Calculations on gaseous Ni(CO)3(CNMe) (name: tricarbonyl(methyl isocyanide)nickel) with ωB97M-V//ωB97X-D3(BJ) (remark: not checked against measurements; the double hybrid and the other functionals disagree; the ion is at best metastable; a dipole-bound anion wouldn't show in this basis) yield an AEA of -0.20 eV.
With PBE0-D3(BJ)//ωB97X-D3(BJ), we obtain for gaseous BeF2 (name: beryllium difluoride) (remark: not checked against measurements; the ion is at best metastable) an AEA of 0.09 eV and a vertical electron detachment energy of the anion of 0.70 eV.
With B2GP-PLYP-D3(BJ)//ωB97X-D3(BJ), we obtain for gaseous MoH (name: molybdenum monohydride) (remark: not checked against measurements; a ground state's spin is unsure; spin-contaminated) an AEA of 0.41 eV and a vertical electron detachment energy of the anion of 0.41 eV.
With ωB97M-V//ωB97X-D3(BJ), we obtain for gaseous tBu-amd (name: the neutral radical of the N,N'-di-tert-butylacetamidinato ligand) an AEA of 1.97 eV.
With ωB97M-V//ωB97X-D3(BJ), we obtain for gaseous SeO2Cl (name: chlorodioxoselenium) an AEA of 4.52 eV.
With B2GP-PLYP-D3(BJ)//ωB97X-D3(BJ), we obtain for gaseous Ta(NtBu)Br2 (name: dibromo(tert-butylimido)tantalum) (remark: not checked against measurements; a ground state's spin is unsure) an AEA of 1.41 eV and a vertical electron detachment energy of the anion of 1.45 eV.
Calculations on gaseous CF3OCHF2 (name: difluoromethyl trifluoromethyl ether) with PBE0-D3(BJ)//ωB97X-D3(BJ) (remark: not checked against measurements) yield an adiabatic electron affinity (anion is a weakly bound complex of fragments) of 0.52 eV and a VDE of the anion (dissociated into weakly bound fragments) of 5.01 eV.
Calculations on gaseous Si(nBu)F2 (name: butyldifluorosilicon) with B2GP-PLYP-D3(BJ)//ωB97X-D3(BJ) yield an AEA of 1.53 eV.
With PBE0-D3(BJ)//ωB97X-D3(BJ), we obtain for gaseous C2HCl3 (name: trichloroethylene) (remark: this method's mean absolute error is over its lab check's limit) an AEA of 0.50 eV.
With r2SCAN-D4//ωB97X-D3(BJ), we obtain for gaseous C2F5Cl (name: chloropentafluoroethane) (remark: not checked against measurements) an adiabatic electron affinity with substantial bond lengthening in the anion of 0.82 eV and a vertical detachment energy (VDE) of the highly stretched anion of 3.03 eV.
With PBE0-D3(BJ)//ωB97X-D3(BJ), we obtain for gaseous CH2C≡CH (name: propargyl radical) (remark: this method's mean absolute error is over its lab check's limit) an AEA of 0.84 eV.
With ωB97M-V//ωB97X-D3(BJ), we obtain for gaseous Ta(O)H2 (name: dihydridooxotantalum) (remark: not checked against measurements; a ground state's spin is unsure; spin-contaminated) an AEA of 1.30 eV and a vertical electron detachment energy of the anion of 1.50 eV.
Calculations on gaseous NiCl(AsH3) (name: (arsine)chloronickel) with ωB97M-V//ωB97X-D3(BJ) (remark: not checked against measurements) yield an adiabatic EA with rearrangement of the anion of 1.64 eV.
Calculations on gaseous Nb(O)Me (name: methyloxoniobium) with r2SCAN-D4//ωB97X-D3(BJ) (remark: not checked against measurements; a ground state's spin is unsure) yield an AEA of 0.96 eV and a vertical electron detachment energy of the anion of 1.12 eV.
Calculations on gaseous SiHFClI (name: chlorofluoroiodosilane) with B2GP-PLYP-D3(BJ)//ωB97X-D3(BJ) (remark: not checked against measurements) yield an AEA of 0.74 eV and a vertical electron detachment energy of the anion of 2.54 eV.
Calculations on gaseous WF4(OEt) (name: ethoxotetrafluorotungsten) with ωB97M-V//ωB97X-D3(BJ) (remark: not checked against measurements) yield an AEA of 1.78 eV.
Calculations on gaseous NiCl(NCMe) (name: (acetonitrile)chloronickel) with ωB97M-V//ωB97X-D3(BJ) (remark: not checked against measurements; spin-contaminated) yield an AEA of 0.59 eV.
Calculations on gaseous OiPr (name: isopropoxyl radical) with B2GP-PLYP-D3(BJ)//ωB97X-D3(BJ) yield an AEA of 1.78 eV.
Calculations on gaseous SiF(OMe) (name: fluoro(methoxo)silicon) with ωB97M-V//ωB97X-D3(BJ) (remark: not checked against measurements; the ion is at best metastable) yield an AEA of -0.13 eV and a vertical electron detachment energy of the anion of 0.21 eV.
With CCSD(T)//ωB97X-D3(BJ), we obtain for gaseous SiCpH3 (name: (cyclopentadienyl)silane) (remark: not checked against measurements; the ion is at best metastable) an AEA of -0.63 eV and a vertical electron detachment energy of the anion of 1.40 eV.
With r2SCAN-D4//ωB97X-D3(BJ), we obtain for gaseous SeMe(iPr) (name: isopropyl(methyl)selenium) (remark: not checked against measurements; the ion is at best metastable) an adiabatic electron affinity (anion is a weakly bound complex of fragments) of -0.34 eV and a VDE of the anion (dissociated into weakly bound fragments) of 1.78 eV.
With B2GP-PLYP-D3(BJ)//ωB97X-D3(BJ), we obtain for gaseous Hf(OiPr)4 (name: tetraisopropoxohafnium) (remark: not checked against measurements; the ion is at best metastable) an AEA of -0.73 eV and a vertical electron detachment energy of the anion of 1.44 eV.
With PBE0-D3(BJ)//ωB97X-D3(BJ), we obtain for gaseous H3PO4 (name: phosphoric acid) (remark: not checked against measurements; the ion is at best metastable) an AEA of 0.09 eV and a vertical electron detachment energy of the anion of 0.61 eV.
With ωB97M-V//ωB97X-D3(BJ), we obtain for gaseous Hf(OMe)3(PH3) (name: trimethoxo(phosphine)hafnium) (remark: not checked against measurements) an adiabatic electron affinity (anion is a weakly bound complex of fragments) of 0.36 eV.
With PBE0-D3(BJ)//ωB97X-D3(BJ), we obtain for gaseous NbOCl2 (name: dichlorooxoniobium) (remark: not checked against measurements; a ground state's spin is unsure) an AEA of 2.12 eV and a vertical electron detachment energy of the anion of 2.43 eV.
With B2GP-PLYP-D3(BJ)//ωB97X-D3(BJ), we obtain for gaseous iPrCp (name: isopropylcyclopentadienyl radical) an AEA of 1.76 eV.
With ωB97M-V//ωB97X-D3(BJ), we obtain for gaseous CF3CFCH2OH (remark: not checked against measurements) an AEA of 1.90 eV.
With PBE0-D3(BJ)//ωB97X-D3(BJ), we obtain for gaseous Ni(OAc) (name: (acetato)nickel) (remark: not checked against measurements; a ground state's spin is unsure) an AEA of 0.84 eV and a vertical electron detachment energy of the anion of 1.33 eV.
With B2GP-PLYP-D3(BJ)//ωB97X-D3(BJ), we obtain for gaseous TaCl4 (name: tantalum tetrachloride) (remark: not checked against measurements; a ground state's spin is unsure) an AEA of 1.74 eV and a vertical electron detachment energy of the anion of 2.20 eV.
Calculations on gaseous AlMe2(NHMe) (name: dimethyl(methylamido)aluminium) with B2GP-PLYP-D3(BJ)//ωB97X-D3(BJ) (remark: not checked against measurements; the ion is at best metastable) yield an AEA of -0.34 eV and a vertical electron detachment energy of the anion of 0.29 eV.
Calculations on gaseous CH2FI (name: fluoroiodomethane) with ωB97M-V//ωB97X-D3(BJ) (remark: not checked against measurements) yield an adiabatic electron affinity (anion is a weakly bound complex of fragments) of 0.99 eV.
Calculations on gaseous SO (name: sulfur monoxide) with CCSD(T)//ωB97X-D3(BJ) yield an AEA of 1.08 eV.